DFT results

Compound; Space group; System; Theory; Remark; Result
CsCl-type RhAl; -; Ru-for-Al substitution, 12.5% Ru doping; DFT (r2SCAN); -; "mean density of states in a window of roughly ±0.4 eV centred on EF 0.470 states/eV per atom; near-EF spin polarization -24.52 %; max. atomic spin moment ms 2.280 μB"
Mg₁₅Mn; P6̄m2; Zn-for-Mg substitution (site 2 of 5), 1 in every 30 substituted; DFT (r2SCAN); -; "mean density of states in a window of roughly ±0.4 eV centred on EF 0.393 states/eV per atom; near-EF spin polarization -12.26 %; total magnetization of the cell 8.279 μB; max. atomic spin moment ms 4.393 μB"
YSi3; I4/mmm; W substituting for Y (17-fold site), 1 in 8; r2SCAN+SOC; -; mean density of states in a window of roughly ±0.4 eV centred on EF 0.364 states/eV per atom
InSnSb; P3m1; Ga substituting for Sn, 16.7% Ga; DFT (r2SCAN); -; mean density of states in a window of roughly ±0.4 eV centred on EF 0.360 states/eV per atom
Zr2RuZn; P4/mmm; Os substituting for Ru, 1 in 8; DFT (r2SCAN); -; mean density of states in a window of roughly ±0.4 eV centred on EF 0.479 states/eV per atom
SrPtIn; Pnma; -; DFT (r2SCAN); -; mean density of states in a window of roughly ±0.4 eV centred on EF 0.497 states/eV per atom
MgZr₄InC₂; P6̄m2; Si-for-In substitution, 1 in every 4 substituted; DFT (LDA); -; mean density of states in a window of roughly ±0.4 eV centred on EF 0.545 states/eV per atom
D03 Fe3Ga; Fm-3m; Zn substituting for Ga, 1 in 8; DFT (LDA); -; "mean density of states in a window of roughly ±0.4 eV centred on EF 1.067 states/eV per atom; near-EF spin polarization -29.67 %; total magnetization of the cell 48.59 μB; max. atomic spin moment ms 2.348 μB"
Ta2WMoS8; P3m1; Sb substituting for Ta (site 1 of 2), 1 in 6; DFT (r2SCAN); -; mean density of states in a window of roughly ±0.4 eV centred on EF 0.289 states/eV per atom
V₂TaMoS₈; P6̄m2; I-for-S substitution (site 4 of 4), 1 in every 24 substituted; rVV10; -; "mean density of states in a window of roughly ±0.4 eV centred on EF 0.386 states/eV per atom; near-EF spin polarization -29.13 %; total magnetization of the cell 5.447 μB; max. atomic spin moment ms 0.825 μB"
Ta4Nb5; P-3m1; Pb substituting for Ta (next to 8 Nb), 1 in 16; HISS; -; mean density of states in a window of roughly ±0.4 eV centred on EF 0.967 states/eV per atom
VZn₇; Fm3̄m; -; r2SCAN+D3(BJ)-ATM; doubtful: a missing or small moment may come from starting with too little spin, or none; mean density of states in a window of roughly ±0.4 eV centred on EF 0.357 states/eV per atom
MgCuIn₄; I4/mcm; Li-for-Mg substitution, 1 in every 4 substituted; hybrid DFT (HSE06); doubtful; mean density of states in a window of roughly ±0.4 eV centred on EF 0.282 states/eV per atom
W2Mo8AlNi; P-1; -; DFT (PBEsol); -; "mean density of states in a window of roughly ±0.4 eV centred on EF 0.848 states/eV per atom; isotropic shear modulus μ (Hill approximation) 104.0 GPa; Hill-averaged Young's modulus 274.8 GPa; frequency of the highest optical mode at Γ in the computed cell 340.3 cm⁻¹; WMo₄Al–WMo₄Ni mixing energy (C2/m endmembers as reference) 6.698 meV per atom; Poisson's ratio (Hill) 0.322"
Pt₅PbSi; P4/mmm; Al-for-Si substitution, 1 in every 4 substituted; DFT (r2SCAN); -; mean density of states in a window of roughly ±0.4 eV centred on EF 0.278 states/eV per atom
Ca₅Ir₃O₁₂; P6̄2m; Zr-for-Ca substitution (7-fold site), 1 in every 10 substituted; DFT (r2SCAN); doubtful: the average over energy may be far from the value at the Fermi level itself, and can even change the other way; mean density of states in a window of roughly ±0.4 eV centred on EF 0.456 states/eV per atom
Mg₂ZrPt₃; P3̄m1; In-for-Mg substitution (site 3 of 3), 1 in every 12 substituted; HSEsol; -; mean density of states in a window of roughly ±0.4 eV centred on EF 0.387 states/eV per atom
PdCuP₂O₇; C2; neutral O vacancy (site 1 of 4), cell size N_atoms = 33; BEEF-vdW; not the ground state; "mean density of states in a window of roughly ±0.4 eV centred on EF 0.512 states/eV per atom; near-EF spin polarization -8.24 %; total magnetization of the cell 2.991 μB; max. atomic spin moment ms 0.647 μB"
MoReSn2S8; P1; Sb substituting for Sn (site 1 of 2), 1 in 6; DFT (LDA); -; mean density of states in a window of roughly ±0.4 eV centred on EF 0.342 states/eV per atom
ordered TaW₀.₅Mo₀.₅; F4̄3m; neutral W vacancy, cell size N_atoms = 32; AM05; -; mean density of states in a window of roughly ±0.4 eV centred on EF 0.822 states/eV per atom
Ge₄Si₁₁C; Cm; neutral Si vacancy (site 5 of 11), cell size N_atoms = 32; GFN1-xTB (tight binding); -; mean density of states in a window of roughly ±0.4 eV centred on EF 0.235 states/eV per atom
La2NiCuSi4; C2; As substituting for Si (site 4 of 4), 1 in 16; hybrid DFT (HSE06); -; mean density of states in a window of roughly ±0.4 eV centred on EF 0.229 states/eV per atom
Au8CuSn2; Immm; -; MS-B86bl; -; mean density of states in a window of roughly ±0.4 eV centred on EF 0.314 states/eV per atom
Ta₄MoS₃Se₇; R3m; neutral S vacancy (site 3 of 3), cell size N_atoms = 45; r2SCAN+D3(BJ); -; mean density of states in a window of roughly ±0.4 eV centred on EF 0.487 states/eV per atom
CeIrGa₃; Fmm2; -; hybrid DFT (HSE06); -; mean density of states in a window of roughly ±0.4 eV centred on EF 0.646 states/eV per atom
Ag₃ZnIn₃; P6₃/mmc; Li-for-Zn substitution, 1 in every 4 substituted; hybrid DFT (HSE06); doubtful; mean density of states in a window of roughly ±0.4 eV centred on EF 0.283 states/eV per atom
MgLa₇; Fm3̄m; neutral Mg vacancy, cell size N_atoms = 32; DFT (r2SCAN); -; mean density of states in a window of roughly ±0.4 eV centred on EF 1.384 states/eV per atom
VW₄CrN₆; P3m1; In-for-Cr substitution, 1 in every 4 substituted; AM05; -; "mean density of states in a window of roughly ±0.4 eV centred on EF 0.440 states/eV per atom; near-EF spin polarization 9.88 %; total magnetization of the cell 4.588 μB; max. atomic spin moment ms 1.429 μB"
BaPd₄Bi₂; P4₂/mnm; Pb-for-Bi substitution, 1 in every 8 substituted; hybrid DFT (HSE06); -; mean density of states in a window of roughly ±0.4 eV centred on EF 0.419 states/eV per atom
Pd₇SnPb₇; Pm; -; DFT (r2SCAN); -; "mean density of states in a window of roughly ±0.4 eV centred on EF 0.463 states/eV per atom; Pd₇Sn₈–Pd₇Pb₈ mixing energy (P2/m endmembers as reference) 9.346 meV per atom"
HfPdZn₂; F4̄3m; neutral Zn vacancy (next to 4 Hf and 4 Zn), cell size N_atoms = 32; LAK; -; mean density of states in a window of roughly ±0.4 eV centred on EF 0.428 states/eV per atom
Ca₂Ni₃ZnSi₄; C222; Pt-for-Ni substitution (4-fold site), 1 in every 9 substituted; DFT (LDA); -; mean density of states in a window of roughly ±0.4 eV centred on EF 0.430 states/eV per atom